Calculated properties

With r2SCAN, we obtain for Fe7Si (Fm-3m) a theoretical density of 7.34 g/cm^3, a formation energy with respect to competing phases of 87 meV per atom, an E_coh per atom of 4.70 eV/atom and a density of states at the Fermi energy of 0.55 per eV per atom. Experiment gives Fe7Si (phase not stated) a density of 7.49 g/cm³ (initial density of shock-wave samples).